Computed values

With DFT-r2SCAN, we obtain for CuNi2Co (P4/mmm) (remark: doubtful: the cell and its end members may not have kept one structure) a ΔE_mix vs. Pm-3m Ni3Co and Pm-3m Cu3Co of 8.099 meV atom⁻¹.